DFT results

- La5Sn in C2/m: DFT (r2SCAN) DOS at E_F 1.24 per eV per atom
- Y2Ru3Al in P63/mmc: DFT (r2SCAN) DOS at E_F 0.61 per eV per atom